Computed values

Q: What does r²SCAN give for Pb3Sn2Se5 in C2/m?
A: The formation energy is -0.57 eV per atom.

Q: What does DFT-LDA give for tetragonal PdPtMn₂ in No. 123 (remark: not the ground state; doubtful: it includes the strain energy of another functional's geometry)?
A: The formation energy is 0.08 eV per atom.

Task: estimate the RPBE result for cubic Zn₂CaLi in No. 216.
Answer: formation energy -0.11 eV per atom

Task: estimate the MACE-MPA-0 (machine-learned potential) result for SnSi3Ge4 in I-42m.
Answer: formation energy 0.06 eV per atom

Task: estimate the GGA-PBE result for orthorhombic Ga₈Ni₂IrTb₃ in No. 71.
Answer: formation energy -0.62 eV per atom

Q: What does AM05 give for hexagonal Nb₂TaN₃ in No. 187 (remark: doubtful: it includes the strain energy of another functional's geometry)?
A: The formation energy is -1.45 eV per atom.

Q: What does GGA-PBE give for MgHg3Ti2Se8 in C2?
A: The formation energy is -0.62 eV per atom.

Task: estimate the PET-OMat-S (machine-learned potential) result for hexagonal Mo₂WN₃ in No. 187.
Answer: formation energy -0.42 eV per atom

Q: What does rev-vdW-DF2 give for ZrHfPtSe6 in R3?
A: The formation energy is -0.96 eV per atom.

Q: What does PBE+U give for Ca4NiMoO8 in Cmmm?
A: The formation energy is -2.67 eV per atom.

Task: estimate the PBE+D3(BJ) result for RbK5I6 in C2/m.
Answer: formation energy -1.92 eV per atom

Task: estimate the DFT-LDA result for trigonal AlGaP₂ in No. 156 (remark: doubtful: it includes the strain energy of another functional's geometry).
Answer: formation energy -0.49 eV per atom